| crystal | case | method | remark | average energy of the next-to-lowest minority-spin Mn d band within the conduction band, from the valence band edge [eV] | minimum of the second-lowest minority-spin Mn d-derived conduction-band level relative to the valence band maximum [eV] | upper edge of the second-lowest minority-spin Mn d level in the conduction band relative to the VBM [eV] | filling of the second minority-spin Mn d level counted up from the lowest, in the conduction band [%] | Mn site share of the second-lowest spin-minority Mn d resonance in the conduction band [%] |
|---|---|---|---|---|---|---|---|---|
| β-Ga$_2$O$_3$ (C2/m) with substitutional Mn_Ga at a concentration of 1.6×10²¹ cm⁻³ (4.17% of Ga sites) | periodically repeated neutral dopants, site with 6 O neighbors and point symmetry m, r2SCAN lattice constants of the pristine host, no SOC | TASK on r2SCAN geometries | not checked against measurements; another form is close in energy, and other methods may prefer it | 5.86 | 5.63 | 5.98 | 0.0 | 66 |